Simulation summary

Task: estimate the DFT-r2SCAN result for Mn1 Ni4 P3 Y2 in P-4m2.
Answer: near-Fermi-level density of states (DOS, window half-width ≈ 0.2 eV) 0.506 states/eV per atom, spin polarization ratio near the Fermi energy 8.31 % and largest local magnetic moment (spin contribution) 3.654 Bohr magnetons